First-principles data

Compound & Symmetry & System & Theory & Remark & Result \\
\hline
complex formation step Sr(H2O)9²⁺ + F⁻ ⇄ SrF(H2O)7⁺ + 2 H2O in aqueous medium & - & - & PBE0-D3(BJ)/SMD//B3LYP-D4 with no outer waters & the same calculation in ωB97M-V/SMD missed its lab check; the method's mean absolute error on like measurements is 8.8 log units & lg K for complex formation at 25 °C 11.9 \\
Mo & Im-3m & unsupported 1.82-nm-thick nanosheet with (111) faces, made, 20-layer slab at 300 K, current in the [10-1] direction & PBEsol on rescaled r2SCAN geometries & not checked against measurements & Sharvin conductance per unit width with EF shifted by -0.2 eV 12.3 G₀/nm; Sharvin conductance per unit width with EF shifted by -0.1 eV 10.3 G₀/nm; Sharvin conductance per unit width with EF shifted by +0.1 eV 10.1 G₀/nm; Sharvin conductance per unit width with EF shifted by +0.2 eV 11.8 G₀/nm \\
clean, distorted cubic TaN(100) surface & - & surface Ta atom (bonded to 5 N, and to C of the adsorbate; 0.5 Å below the adsorbate-free surface's top heavy atom; one of 2 alike) beside reacted InMe3 (split into CH3In (on Ta) and 2 × CH3 (on Ta)), surface coverage 0.65 nm⁻² & PBEsol ΔSCF on r2SCAN+rVV10 geometries & its lab check passed, but had no case like this; the thin slab distorts; the surface is metastable, as it has a lower form; the slab is probably too thin, so it may be 0.4 eV off; other products may be lower & Ta 4f7/2 chemical shift referenced to the substrate's own Ta 4f7/2 line -0.27 eV \\
Ge–H cleavage reaction of GeH3-H with OH⁻ in water & - & 3 added explicit waters, c(etchant) = 1 mol/L, along the associative path & PBE0-D3(BJ)/SMD//B3LYP-D4 & this method missed its lab check; no saddle was found, so a constrained structure stands in for it & Gibbs free energy change ΔG on going from the separated reactants to the second TS (Ge–H scission) at 25 °C 119.1 kJ/mol \\
2H-WS2 (P63/mmc) with Ta on 2% of the W sites (3.7×10²⁰ cm⁻³) & - & bulk layered crystal, periodic array of neutral dopants, at the undoped r2SCAN+rVV10 lattice, no spin-orbit coupling & LAK on r2SCAN+rVV10 geometries & the same calculation in HSE06 missed its lab check & Drude effective mass for an equal density of holes in the rigid bands of the undoped host 0.692 m_e; unscreened plasma frequency ħω_p (rigid-band model of the undoped host, same hole density) 0.856 eV \\
As DB (AsGaIn back-bonded) near Al2O3/In0.5Ga0.5As(001) with As termination & - & 1.4 Å into the In0.5Ga0.5As from interface 2, the lower As-terminated (001) face of In0.5Ga0.5As against Al2O3, total charge 0, reaction: among the atoms of As• + HF, a step that breaks As-H and forms As-H & RPBE & one path at one site in one model; the products have a lower arrangement; not checked against measurements & final-state energy relative to the isolated neutral dangling bond and gas-phase HF -0.78 eV \\
gas-phase dissociative ionization e⁻ + BMe2(NEtMe) → BMe2⁺ + NEtMe + 2 e⁻ & - & - & ωB97M-V//ωB97X-D3(BJ) & not checked against measurements & thermochemical threshold Eth(0 K) 11.16 eV \\
amorphous In-Zn oxide (In:Zn = 1:3) & - & O atom (bonded to 3 In and 2 Zn; to 2 In and 2 Zn without the defect; 3.94 Å from the defect) at interstitial H (charge +1; as a hydroxyl; nearest metals Zn at 2.3 Å, In at 2.5 Å, Zn at 2.7 Å, Zn at 2.7 Å and Zn at 2.8 Å) & r²SCAN & not checked against measurements; a learned potential made the glass; includes a lasting rearrangement of the glass; without the cell's charged background, about 0.2 eV higher per unit of positive charge; with the core hole its sign may differ & initial-state O 1s core-level binding energy shift relative to the O average in the defect-free film -0.12 eV; defect-induced initial-state shift in the O 1s binding energy of the same atom -0.12 eV \\
Heusler Ni2NbAl & - & DFT-r2SCAN optimised crystal structure & LAK & the lattice has imaginary phonons at 295 K in one or more functionals & ρ₀λ figure of merit in the constant-mean-free-path approximation 12.6 ×10⁻¹⁶ Ω m² \\
porous methylated silica glass (SiCOH) containing two CH3 groups per three Si (modeled by Si27C18O45H54) & - & reaction Si-CH3 + HF → Si-F + CH4 of one molecule with one Si-CH3 bond, for one representative 1.84 Å Si–C bond, attacked Si coordinated by 3 O and 1 C, leaving C by 3 H and 1 Si, at 111°, 111° and 111° to the breaking bond & r2SCAN+rVV10 & this method missed its lab check on reaction energies; the glass is a bond-switching model & E(reacted glass) + E(gas-phase by-product) − E(pristine glass) − E(gas-phase reactant) -1.50 eV \\
H2PO4⁻-assisted hydrolysis of the Si–O bond in Si(OSiH3)2(OH)-OSiH3 (SiO2 cluster model) in aqueous solution & - & 3 added explicit waters, c(etchant) = 1 mol/L, along the associative path & ωB97M-V/SMD//B3LYP-D4 & this method missed its lab check; in ωB97M-V/SMD it lies below a neighboring minimum, so is no barrier from that side & relative Gibbs energy of the third transition state (hydrogen transfer, 25 °C, separated reactants = 0) 55.2 kJ/mol; G(TS4) − G(separated reactants) for Si-O cleavage at 25 °C 56.0 kJ/mol \\
B at the Rh Σ11 (113) symmetric tilt GB with [1-10] tilt axis (fcc) & - & areal solute density 1/0.84 nm⁻² & PBEsol & the same calculation in r2SCAN missed its lab check & energy change on moving the solute from an interstitial site in bulk Rh to the most stable segregation site -0.98 eV \\